Simulation summary

LaLuTa2N4O2 [Fmm2] | GGA-PBEsol (remark: doubtful: the cell and its end members may not have kept one structure) | energy of mixing from LaTaN2O and LuTaN2O in the Fmmm structure 0.569 meV/atom